Simulation summary

GGA-PBE gives LaScBr3Cl3 in R3 a magnetic moment of 0.00 Bohr magnetons per atom.
r²SCAN+rVV10 gives BaSbSe<sub>2</sub>F in P-1, #2 a magnetic moment of 0.00 Bohr magnetons per atom.
r²SCAN gives ThTl<sub>2</sub>In in P4/mmm, #123 a magnetic moment of 0.00 Bohr magnetons per atom.
r²SCAN+rVV10 predicts that Tl<sub>2</sub>HgS<sub>2</sub> in C2/m, #12 has a magnetic moment of 0.00 Bohr magnetons per atom.
GGA-PBE predicts that Sc<sub>2</sub>Ir in Fddd, #70 has a magnetic moment of 0.00 Bohr magnetons per atom.
r²SCAN+rVV10 gives chromium niobate in Pnc2, #30 a magnetic moment of 0.50 Bohr magnetons per atom.
r²SCAN+U gives Mg2AlCr3O8 in R-3m a magnetic moment of 0.00 Bohr magnetons per atom.
r²SCAN+rVV10 gives K<sub>2</sub>CaMgP<sub>2</sub> in Ibam, #72 a magnetic moment of 0.00 Bohr magnetons per atom.
r²SCAN predicts that MgZrFe<sub>4</sub> in F-43m, #216 has a magnetic moment of 1.33 Bohr magnetons per atom.
r²SCAN gives NiRhHg<sub>4</sub> in P4/mmm, #123 a magnetic moment of 0.00 Bohr magnetons per atom.
r²SCAN+U predicts that Li2NiMnO4 in P2/c has a magnetic moment of 0.00 Bohr magnetons per atom.
r²SCAN+U gives vanadium(III) oxide in P2<sub>1</sub>/m, #11 a magnetic moment of 0.00 Bohr magnetons per atom.